* ThBa2O4 [Pbam, no. 55], (010)-oriented surface: DFT-r2SCAN (remark: on (010), next to Ba and O) E_ads(dissociated H2, adjacent fragments, r2SCAN) -0.22 eV
* IrSiTe [Pbca, no. 61], (001)-oriented surface: DFT-r2SCAN (remark: on (001), next to Ir) E_ads(dissociated H2, adjacent fragments, r2SCAN) -0.51 eV
* Cu14Ni15TiH16 [P4, no. 75], (001)-oriented surface: DFT-r2SCAN (remark: on the TiNi4H5 side of (001), next to Ni and Ti) E_ads(dissociated H2, adjacent fragments, r2SCAN) -0.07 eV
* FePt2Cu [P4/mmm], (111) surface: DFT-r2SCAN (remark: on (111), next to Pt) E_ads(dissociated H2, adjacent fragments, r2SCAN) -0.97 eV
* Zn3Ni [P6_3/mmc, no. 194], (10-10)-oriented surface: DFT-r2SCAN (remark: on (10−10), next to Ni) E_ads(dissociated H2, adjacent fragments, r2SCAN) -0.12 eV
* Ga2Be4Th5Ge2Si3 [P-6m2, no. 187], (0001)-oriented surface: DFT-r2SCAN (remark: on (0001), next to Ga) E_ads(dissociated H2, adjacent fragments, r2SCAN) 0.03 eV
* TiGe2 [Cmcm], (131) surface: DFT-r2SCAN (remark: on (131), next to Ge and Ti) E_ads(dissociated H2, adjacent fragments, r2SCAN) -0.01 eV
* CdBaOTe [R3m, no. 160], (11-20)-oriented surface: DFT-r2SCAN (remark: on (11−20), next to Cd and O) E_ads(dissociated H2, adjacent fragments, r2SCAN) -0.55 eV